Computed values

According to MACE-MPA-0 (machine-learned potential), TaNbV2C3 (R3m) has a volume of 11 Å³ per atom.